DFT results

crystal  space group  method  result
Sc2GeTe4  C2/m  r2SCANh  computed minimum direct energy gap 1.35 eV; density 5.33 g cm⁻³; energy above the lowest-energy combination of other phases 56 meV per atom
Hg4ZnTe5  R3m  HSE06+D3  computed minimum direct energy gap 0.34 eV; computed band-gap energy (incl. SOC) 0.00 eV; density 7.75 g cm⁻³; energy above the lowest-energy combination of other phases 12 meV per atom